ThRuSi2 (Cmcm) by r2SCAN → magnetization M 0.00 Bohr magnetons per atom
tetragonal magnesium nitride chloride (Mg$_{2}$NCl) (I-42d, #122) by r2SCAN → magnetization M 0.00 Bohr magnetons per atom
rhombohedral ordered Na$_{0.5}$Li$_{2.5}$As (R-3m, #166) by r2SCAN → magnetization M 0.00 Bohr magnetons per atom
monoclinic Sr$_{3}$As$_{11}$P$_{3}$ (P2$_{1}$, #4) by r2SCAN+rVV10 → magnetization M 0.00 Bohr magnetons per atom
tetragonal Zr$_{3}$In (I4/mmm, #139) by r2SCAN → magnetization M 0.00 Bohr magnetons per atom
perovskite-type ScRh$_{3}$B by r2SCAN → magnetization M 0.00 Bohr magnetons per atom
tetragonal CaCl$_{2}$F$_{8}$ (P4/nbm, #125) by r2SCAN → magnetization M 0.00 Bohr magnetons per atom
tetragonal tantalum phosphide (TaP) (I4$_{1}$md, #109) by r2SCAN → magnetization M 0.00 Bohr magnetons per atom